Calculated properties

Compound & Symmetry & Method & Largest ωLO among the polar modes [1/cm] \\
\hline
Ba3Al2N4 & Pnna & r2SCAN & 716 \\